Calculations on a C atom (in a molecule with no bond to the surface; bonded to 3 F and C) of intact adsorbed CF3COOH on amorphous SiO₂ with a surface OH density of 4.1 nm⁻² (coverage 0.69 per nm²) with PBEsol ΔSCF on r2SCAN+rVV10 geometries (remark: not checked against measurements; one small patch, and a learned potential made the glass; the surface is metastable, as it has a lower form) yield a ΔE_B(C 1s) relative to C coordinated by 3 F and one C in CF₃COOH gas of -0.93 eV.
With HSE06 ΔSCF on r2SCAN+rVV10 geometries, we obtain for a C atom (bonded to 2 H and 2 C; one of 2 alike) of intact adsorbed BuSH on hydroxylated monoclinic HfO2(-111), with 2.3 terminal OH and 2.3 bridging OH per nm² (coverage 0.76 per nm²) (remark: not checked against measurements) a core-level C 1s binding-energy shift (relative to C bonded to 2 H and 2 C in gaseous BuSH, 1.52 and 1.53 Å from its heavy neighbours) of -0.79 eV.